Formula & Functional & Remark & Substitutional Zn energy relative to the most stable Zn site there [eV] & E(Zn_Rh + V_Rh pair) − E(most stable Zn state there) [eV] & Relative energy of the Zn interstitial or interstitialcy, referenced to the most stable Zn state there [eV] \\
\hline
GB diffusion of Zn in the Σ5 (310)[001] symmetric tilt GB of fcc Rh & PBEsol & the same calculation in r2SCAN missed its lab check & 0.00 & 1.36 & 0.63 \\